Co2TiZr [Fm-3m], (111) biaxial strain, ε = -1.6% by GGA-PBEsol -> density of states within about 0.2 eV of the Fermi level 1.234 states/eV per atom, mean Fermi velocity 2.971 10⁵ m/s, spin polarisation near the Fermi level -5.41 %, largest spin moment on one atom 0.387 μB, energy relative to the unstrained cell 3.401 meV/atom, mean in-plane stress, positive in tension -1.901 GPa
PtZrSe3Te [Cm], pressure: 1.5 GPa by TM -> density of states within about 0.2 eV of the Fermi level 0.236 states/eV per atom
GaRuCl6 [R-3], (0001) biaxial strain, ε = -3% by GGA-PBEsol -> density of states within about 0.2 eV of the Fermi level 0.566 states/eV per atom, spin polarisation near the Fermi level -57.30 %, largest spin moment on one atom 0.605 μB, energy relative to the unstrained cell 8.603 meV/atom, mean in-plane stress, positive in tension -2.460 GPa
Os2ScGe2 [I4/mmm] by r²SCAN -> density of states within about 0.2 eV of the Fermi level 0.628 states/eV per atom, shear modulus (Hill average) 53.02 GPa, Young's modulus (Hill average) 144.4 GPa, elastic constant C11 236.9 GPa, elastic constant C12 134.6 GPa, elastic constant C13 142.2 GPa
PtCo5TaTi [Pmm2] by GGA-PBEsol -> density of states within about 0.2 eV of the Fermi level 0.937 states/eV per atom, shear modulus (Hill average) 147.9 GPa, Young's modulus (Hill average) 373.3 GPa, Poisson's ratio (Hill average) 0.262, longitudinal speed of sound in a polycrystal 6.056 km/s, transverse speed of sound in a polycrystal 3.437 km/s
NiVPt2Ge2 [P-4m2] by GGA-PBEsol -> density of states within about 0.2 eV of the Fermi level 0.982 states/eV per atom, spin polarisation near the Fermi level 18.58 %, largest spin moment on one atom 1.122 μB
Mo4Ti3Nb2 [P-3m1] by GGA-PBEsol -> density of states within about 0.2 eV of the Fermi level 1.090 states/eV per atom, shear modulus (Hill average) 58.13 GPa, Young's modulus (Hill average) 158.2 GPa, elastic constant C11 265.5 GPa, elastic constant C12 150.4 GPa, elastic constant C13 145.8 GPa
PbNiAg2O4 [P2/m], at the lattice parameters of Na2NiPbO4 by GGA-PBEsol -> density of states within about 0.2 eV of the Fermi level 0.238 states/eV per atom, spin polarisation near the Fermi level 60.54 %, largest spin moment on one atom 1.291 μB
CoNi5 [Cmmm] by GGA-PBEsol -> density of states within about 0.2 eV of the Fermi level 1.373 states/eV per atom, spin polarisation near the Fermi level -77.44 %, largest spin moment on one atom 1.713 μB, magnetocrystalline anisotropy (positive for an easy axis) 0.003 meV/atom, magnetocrystalline anisotropy per volume (positive for an easy axis) 0.043 MJ/m³, orbital moment of the most magnetic element 0.084 μB
Zr2PdSi2 [P4/mbm] by rev-vdW-DF2 -> density of states within about 0.2 eV of the Fermi level 0.423 states/eV per atom
GaAl3 [Pm-3m] by r²SCAN (remark: doubtful) -> density of states within about 0.2 eV of the Fermi level 0.358 states/eV per atom
PdPtCoSi3 [P4mm], pressure: 20 GPa by r²SCAN -> density of states within about 0.2 eV of the Fermi level 0.409 states/eV per atom
Ni2TiW5 [P-4m2] by HSE -> density of states within about 0.2 eV of the Fermi level 0.686 states/eV per atom
HfMnAu6 [C2/m], +3.6% uniaxial strain along [010], other dimensions held by r²SCAN -> density of states within about 0.2 eV of the Fermi level 0.358 states/eV per atom, spin polarisation near the Fermi level -9.11 %, largest spin moment on one atom 4.487 μB, energy relative to the unstrained cell 11.54 meV/atom, uniaxial stress, positive in tension 5.629 GPa
CoIr2Si4 [C2/m], on the lattice of CoIr2Ge4 by optPBE-vdW -> density of states within about 0.2 eV of the Fermi level 0.338 states/eV per atom, spin polarisation near the Fermi level 1.10 %, largest spin moment on one atom 0.417 μB
ZrSnSe2Te2 [Cm] by DFT-LDA -> density of states within about 0.2 eV of the Fermi level 0.283 states/eV per atom
tantalum disulfide [R-3m], pressure: 0.5 GPa by DFT-LDA -> density of states within about 0.2 eV of the Fermi level 0.533 states/eV per atom
IrRu5Nb2 [Pmmm] by r²SCAN -> density of states within about 0.2 eV of the Fermi level 1.010 states/eV per atom
vanadium ditelluride [P6_3mc] by DFT-LDA -> density of states within about 0.2 eV of the Fermi level 0.944 states/eV per atom, largest spin moment on one atom 0.000 μB, spin polarisation near the Fermi level -0.98 %
Ni2ZrSi2 [I4/mmm], (001) biaxial strain, ε = +2% by GGA-PBEsol -> density of states within about 0.2 eV of the Fermi level 0.538 states/eV per atom, energy relative to the unstrained cell 7.572 meV/atom, mean in-plane stress, positive in tension 4.470 GPa
PdTe5 [Cmmm] by HSE (remark: doubtful) -> density of states within about 0.2 eV of the Fermi level 0.250 states/eV per atom
Ta4TiC5 [R-3m] by DFT-LDA -> density of states within about 0.2 eV of the Fermi level 0.288 states/eV per atom
Ga5CoLa [P4/mmm] by GGA-PBEsol -> density of states within about 0.2 eV of the Fermi level 0.348 states/eV per atom
Ag2Pd5S [I4mm] by optB86b-vdW -> density of states within about 0.2 eV of the Fermi level 0.425 states/eV per atom